Simulation summary

Crystal  Space group  Case  Theory  Remark  Result
(110)-oriented Ga2ZnCu4GeS8 surface  No. 111  -  r²SCAN+rVV10  may be polar  surface energy 0.77 J/m2
Hf2AsN2  No. 164  -  r2SCAN  -  volume 15.2 Å³/atom
(311)-oriented TaCu3Te4 surface  No. 215  -  r²SCAN+rVV10  may be polar  surface energy 0.72 J/m2
(210)-oriented Pd2B surface  No. 205  slab: large  the study of adsorption in BEEF-vdW (on RPBE's structures)  -  spread of the adsorption energy of H over BEEF-vdW's ensemble 0.11 eV; spread of the adsorption energy of S over BEEF-vdW's ensemble 0.21 eV; spread of the adsorption energy of H less that of S over BEEF-vdW's ensemble 0.20 eV